Compound & Space group & System & Method & Remark & Result \\
\hline
ζ′-SnAu$_5$ & - & - & PBEsol & without LO-TO splitting & highest zone-center phonon frequency 142 cm-1 \\
trigonal Zn$_2$CuY$_3$ & No. 164 & at the lattice parameters of Y$_3$AuZn$_2$ & r2SCAN & - & density of states within about 0.2 eV of the Fermi level 0.797 states/eV per atom; Drude plasma energy (mean over directions) 3.837 eV; Drude plasma energy (in the basal plane) 4.033 eV; Drude plasma energy (along c) 3.412 eV; resistivity times mean free path, ρλ (mean over directions) 14.59 10⁻¹⁶ Ω m²; resistivity times mean free path, ρλ (in the basal plane) 13.14 10⁻¹⁶ Ω m² \\
orthorhombic Mn$_2$B$_2$Si & No. 65 & under biaxial strain of -0.8% in the (001) plane & r2SCAN & - & volume 8.3 Å³/atom \\
tetragonal HfRbCsCl$_4$Br$_2$ & No. 119 & - & LDA & - & formation energy -2.13 eV/atom \\
tetragonal PtNb$_7$ & No. 123 & - & optB88-vdW & doubtful: the average over energy may be far from the value at the Fermi level itself, and can even change the other way & density of states within about 0.2 eV of the Fermi level 0.794 states/eV per atom \\
monoclinic InYGe$_2$O$_7$ & No. 5 & under biaxial strain of -2% in the (001) plane & HSE06+BSE & - & refractive index at 589 nm with excitons 1.943 \\
tetragonal MgGe$_2$S$_2$Se & No. 139 & - & PBEsol & without LO-TO splitting & highest zone-center phonon frequency 227 cm-1 \\
orthorhombic CSe$_2$ & No. 64 & external pressure of 4.5 GPa & HISS & - & calculated smallest direct gap 2.174 eV \\
B3N2As & I-4m2 & - & PBEsol on HSE06 bands+SOC & - & electron mobility at 300 K (mean over directions) 501.6 cm²/(V s); electron mobility at 300 K (in the basal plane) 682.9 cm²/(V s); electron mobility at 300 K (along c) 139.1 cm²/(V s); electron mobility at 300 K (along the stress) 139.1 cm²/(V s); electron mobility at 300 K (across the stress, on average) 682.9 cm²/(V s); hole mobility at 300 K (mean over directions) 85.53 cm²/(V s) \\
Cu4SnSb & P4/mmm & on the lattice of Ag4SnSb & HSE06 & - & density of states within about 0.2 eV of the Fermi level 0.269 states/eV per atom \\
Rh3Cu6InSn2 & C2/m & +4.5% shear strain between [010] and [100] & GAM & - & density of states within about 0.4 eV of the Fermi level 0.411 states/eV per atom; energy relative to the unstrained cell 7.145 meV/atom; shear stress 3.327 GPa \\
orthorhombic CoZnTi$_4$N$_2$ & No. 38 & under biaxial strain of +2.4% in the (010) plane & HISS & - & volume 12.2 Å³/atom \\